Simulation summary

PBEsol run on PtCu2Al3 in Fmm2, at 3 GPa finished: computed band gap Eg = 0.00 eV
LDA run on SnGe3Si2As8 in Pm, no. 6 (remark: doubtful: it includes the strain energy of another functional's geometry) finished: E_f = 0.19 eV per atom
PBEsol run on MoO3, isolated sheet, both in-plane lattice constants changed by -1% finished: E_vac − E_CBM = 6.93 eV
PBEsol run on Ti3MoN2 in Imm2, +3% uniaxial strain along [001], other dimensions held finished: DOS near EF (about ±0.2 eV) = 0.690 states/eV per atom, E_strained − E_unstrained = 8.853 meV atom⁻¹, uniaxial normal stress (compression negative) = 7.869 GPa
GFN1-xTB (tight binding) run on Al3P2As in Imm2, no. 44 finished: lowest zone-center optical phonon frequency (negative if imaginary) = 87.87 cm-1
PBEsol run on ScGaAl2N4 in P-42m, -0.8% biaxial strain in the (001) plane finished: total (electronic + ionic) dielectric constant = 10.4
PBE run on W2Mo2S3Se5 in P3m1, no. 156, under biaxial strain of +0.8% in the (0001) plane finished: computed band gap Eg = 0.45 eV
revPBE run on cubic spinel CuRh2O4, under biaxial strain of +1% in the (001) plane, other dimensions fixed finished: net spin moment = 0.00 μB per atom
rev-vdW-DF2 run on WVSe2Te2 in P-6m2, no. 187, ↑↓↑↓ spin stacking of (0001) planes finished: computed band gap Eg = 0.00 eV
PBEsol run on Y4Al4Ge3Si in Amm2, no. 38, under biaxial strain of +3% in the (001) plane, other dimensions fixed finished: average nearest-neighbor distance ⟨dNN⟩ = 2.810 angstrom, shortest bond length from Ge to its first coordination sphere = 2.752 angstrom, largest Ge–ligand distance in the first coordination shell = 3.097 angstrom
PBE run on δ′-NbN, under biaxial strain of -3% in the (11-20) plane finished: lattice constant a = 2.932 angstrom, c lattice constant = 5.397 angstrom, mass density = 8.624 g/cm³, average nearest-neighbor distance ⟨dNN⟩ = 2.161 angstrom, shortest bond length from Nb to its first coordination sphere = 2.161 angstrom, largest Nb–ligand distance in the first coordination shell = 2.192 angstrom [experiment: unstrained NbN (NaCl type, Fm-3m): density 8.4 g/cm³; unstrained NbN (hexagonal, P63/mmc): a = 2.968, c = 5.548 Å]
rev-vdW-DF2 run on Sc2Ge2Te5 in P-3m1, no. 164, under biaxial strain of -1.6% in the (0001) plane finished: lattice constant a = 4.102 angstrom, c lattice constant = 17.25 angstrom, mass density = 5.766 g/cm³, average nearest-neighbor distance ⟨dNN⟩ = 2.901 angstrom, shortest bond length from Sc to its first coordination sphere = 2.831 angstrom, largest Sc–ligand distance in the first coordination shell = 3.048 angstrom